{"compound": "amorphous InGaZnO4 of low density (5.53 g/cm³)", "system": "Zn atom (bonded to 4 O at 1.89 to 2.03 Å), defect-free, quenched sample 1", "method": "DFT-r2SCAN", "remark": "such values missed their lab check; a learned potential made the glass", "quadrupole coupling C_Q of ⁶⁷Zn [MHz]": 21.2, "field-gradient asymmetry η": 0.57}